ferroelectric lithium tantalate [R3c] by r2SCAN+rVV10 -> electron density-of-states effective mass 4.48 m_0, DOS effective mass md* for holes 7.33 m_0, smallest vertical gap to the next band up among states near the conduction band edge 0.00 eV, smallest principal value of the conduction-band effective mass tensor 0.85 m_0, electron effective mass in the heaviest direction 2.00 m_0, energy of the lowest opposite-spin conduction state above the conduction band minimum 0.00 eV
orthorhombic dysprosium aluminate by r2SCAN+rVV10 -> electron density-of-states effective mass 2.92 m_0, DOS effective mass md* for holes 3.67 m_0, smallest vertical gap to the next band up among states near the conduction band edge 0.17 eV, smallest principal value of the conduction-band effective mass tensor 0.95 m_0, electron effective mass in the heaviest direction 4.25 m_0, energy of the lowest opposite-spin conduction state above the conduction band minimum 0.00 eV
BaGa₄O₇ [P6₃/m] by r2SCAN, without spin-orbit coupling, at 300 K -> electron density-of-states effective mass 0.32 m_0, DOS effective mass md* for holes 9.75 m_0
Y4Al4O11 [P1] by r²SCAN -> electron density-of-states effective mass 2.68 m_0, DOS effective mass md* for holes 2.19 m_0, smallest vertical gap to the next band up among states near the conduction band edge 0.54 eV, smallest principal value of the conduction-band effective mass tensor 1.44 m_0, electron effective mass in the heaviest direction 4.11 m_0, energy of the lowest opposite-spin conduction state above the conduction band minimum 0.00 eV
Mg2ZnO3 [Cmcm] by r²SCAN -> electron density-of-states effective mass 0.33 m_0, DOS effective mass md* for holes 3.93 m_0, smallest vertical gap to the next band up among states near the conduction band edge 2.53 eV, smallest principal value of the conduction-band effective mass tensor 0.32 m_0, electron effective mass in the heaviest direction 0.35 m_0, energy of the lowest opposite-spin conduction state above the conduction band minimum 0.00 eV
ZnBeS₂ [Pmn2₁] by r2SCAN, without spin-orbit coupling, at 300 K -> electron density-of-states effective mass 0.45 m_0, DOS effective mass md* for holes 2.03 m_0
Mg₁₀ZnO₁₀(OH)F [R3m] by r2SCAN+rVV10 -> electron density-of-states effective mass 0.41 m_0, DOS effective mass md* for holes 2.28 m_0, smallest vertical gap to the next band up among states near the conduction band edge 1.58 eV, smallest principal value of the conduction-band effective mass tensor 0.35 m_0, energy of the lowest opposite-spin conduction state above the conduction band minimum 0.00 eV, splitting between the lowest and next conduction bands at the conduction band minimum 1.61 eV
MgZn₂Be₃Te₆ [I4̄2d] by r2SCAN+rVV10, without spin-orbit coupling, at 300 K -> electron density-of-states effective mass 0.97 m_0, DOS effective mass md* for holes 1.48 m_0
Li₂ZnSiS₄ [Pc] by r²SCAN -> electron density-of-states effective mass 1.40 m_0, DOS effective mass md* for holes 1.31 m_0, smallest vertical gap to the next band up among states near the conduction band edge 0.08 eV, smallest principal value of the conduction-band effective mass tensor 0.56 m_0, electron effective mass in the heaviest direction 2.70 m_0, energy of the lowest opposite-spin conduction state above the conduction band minimum 0.00 eV
orthorhombic bismuth metasilicate [Cmc2₁] by r²SCAN -> electron density-of-states effective mass 0.67 m_0, DOS effective mass md* for holes 2.12 m_0, smallest vertical gap to the next band up among states near the conduction band edge 0.92 eV, smallest principal value of the conduction-band effective mass tensor 0.37 m_0, electron effective mass in the heaviest direction 3.23 m_0, energy of the lowest opposite-spin conduction state above the conduction band minimum 0.00 eV
NaLi₅MgTe₄ [Pmmn] by r²SCAN -> electron density-of-states effective mass 0.59 m_0, DOS effective mass md* for holes 2.29 m_0, r2SCAN-calculated average mh* 1.15 m_0, smallest vertical gap to the next band up among states near the conduction band edge 0.00 eV, smallest principal value of the conduction-band effective mass tensor 0.38 m_0, electron effective mass in the heaviest direction 0.43 m_0
NaLi₅BeTe₄ [C2/c] by r²SCAN -> electron density-of-states effective mass 0.53 m_0, DOS effective mass md* for holes 1.35 m_0, r2SCAN-calculated average mh* 0.92 m_0, smallest vertical gap to the next band up among states near the conduction band edge 0.06 eV, smallest principal value of the conduction-band effective mass tensor 0.45 m_0, electron effective mass in the heaviest direction 0.57 m_0
SiC [Pnma] by r²SCAN -> electron density-of-states effective mass 0.62 m_0, DOS effective mass md* for holes 1.88 m_0, smallest vertical gap to the next band up among states near the conduction band edge 0.00 eV, smallest principal value of the conduction-band effective mass tensor 0.28 m_0, electron effective mass in the heaviest direction 0.46 m_0, energy of the lowest opposite-spin conduction state above the conduction band minimum 0.00 eV; vs experiment: SiC (α, P63mc): electron mass = 0.6 m_e (averaged effective mass)